First-principles data

Formula  Symmetry  System  Functional  Remark  Change in fault energy per 1% of sites, estimated for a dilute random solid solution [mJ/m²]
Cu  Fm-3m, #225  magnesium replacing copper at the intrinsic stacking fault on the (111) plane  r2SCAN meta-GGA  this method missed its lab check  -2.7
Pt  Fm-3m, #225  iridium replacing platinum at the intrinsic stacking fault on the (111) plane  r2SCAN meta-GGA  this method missed its lab check  0.6
Rh  Fm-3m, #225  calcium on a rhodium site at a coherent twin boundary (CTB) on (111)  r2SCAN meta-GGA  this method missed its lab check  -7.8
Ir  Fm-3m, #225  osmium on an iridium site at a coherent twin boundary (CTB) on (111)  r2SCAN meta-GGA  this method missed its lab check  -3.4
Al  Fm-3m  Ru on Al's site at the intrinsic stacking fault on (111)  r²SCAN (VASP)  this method missed its lab check; the reference site may not be converged; no larger than its uncertainty  6.0
Ru  Fm-3m  Zr on Ru's site at the coherent twin boundary on (111)  r2SCAN meta-GGA  this method missed its lab check  -1.6
Au  Fm-3m  Si on Au's site at the intrinsic stacking fault on (111)  r²SCAN (VASP)  this method missed its lab check; a lower structure may be missing  -4.6
Ag  Fm-3m, #225  sulfur replacing silver at the intrinsic stacking fault on the (111) plane  r²SCAN (VASP)  this method missed its lab check  -4.0
Ti  P63/mmc, #194  substitutional Ge solute on the Ti site at the (0001) deformation fault (I2)  r2SCAN meta-GGA  this method missed its lab check; this method probably overstates the magnetism  -25.4